{"compound": "gas-phase dissociative ionization e⁻ + TaCl4(NMe2) → TaCl3(NMe2) + Cl⁺ + 2 e⁻", "method": "ωB97M-V//ωB97X-D3(BJ)", "remark": "not checked against measurements", "thermochemical threshold energy at 0 K [eV]": 16.70}
{"compound": "gas-phase ion-pair formation e⁻ + InMe2(NEtMe) → InMe2⁻ + NEtMe⁺ (rearranged) + e⁻", "method": "PBE0-D3(BJ)//ωB97X-D3(BJ)", "remark": "not checked against measurements", "thermochemical threshold energy at 0 K [eV]": 6.63}
{"compound": "the gas-phase dissociative ionization e⁻ + SnMe2F2 → SnMeF2 + CH3⁺ + 2 e⁻", "method": "ωB97M-V//ωB97X-D3(BJ)", "remark": "not checked against measurements", "thermochemical threshold energy at 0 K [eV]": 12.69}
{"compound": "gas-phase dissociative electron attachment e⁻ + ZrCp(NH2)2 → Zr(NH2)2⁻ + Cp", "method": "r2SCAN-D4//ωB97X-D3(BJ)", "remark": "not checked against measurements", "thermochemical threshold energy at 0 K [eV]": 4.02}